Computed values

Compound; Space group; Method; Remark; Energy to give off solid Se [eV per Se atom]
Sr27Se20S6; R-3m; r2SCANh; the crystal is unstable; 4.80
beta-InSe; P63/mmc; r2SCAN+rVV10; -; 1.31